Computed values

formula; space group; case; theory; remark; result
In7NbSb8; F-43m; -; r2SCAN+rVV10; -; B0 48 GPa
BaCuGeO; P4/nmm; -; r2SCAN+rVV10; -; "surface energy γ of the lowest-energy face in its most stable termination 0.65 J m-2; work function Φ for the most stable facet and termination 1.23 eV"
C3O2Ti5; R-3m; -; r²SCAN; -; net magnetization 0.0 Bohr magnetons per atom
Li2Mo2O7 (lithium dimolybdate); P-1; -; HSE06; -; calculated Eg 4.0 eV
Ag3O7S2; P-1; -; r²SCAN; -; net magnetization 0.0 Bohr magnetons per atom
GaAlN2; I-42d; ion: Cu, by: interstitial, directions: 1; a search for hops corrected in HSE06 (with a learned potential, which alone relaxed some or all structures); here with no correction for the supercell's size; HSE06-calculated migration energy Em of Cu_i along the easiest route 1.63 eV
Al2As7Ga4In2Sb; Pm; -; r2SCAN+rVV10; -; formation enthalpy -0.4 eV per atom
orthorhombic silicon disulfide (110); Ibam; -; r2SCAN+rVV10; -; surface energy γ 0.1 J m-2
LiMnS2 (201); C2/m; -; r²SCAN; -; surface energy γ 0.5 J m-2
MoRh2Pt6; P-31m; (0001) surface, slab: large; r²SCAN; -; F adsorption energy (r2SCAN) 0.73 eV
Ni3Sb4Th3; I-43d; -; r2SCANh; -; "calculated Eg^dir 1.35 eV; calculated SOC-corrected band gap 1.11 eV; density 10.22 g/cm^3"
Al2CdN4Sn; Pc; Zr-for-Al substitution; a hydrogen-like model (on r2SCAN+rVV10's band mass); a hydrogen-like estimate; "depth of the Zr donor level below the CBM 0.03 eV; ionisation energy of the defect's deepest level with respect to the closer band edge 0.03 eV"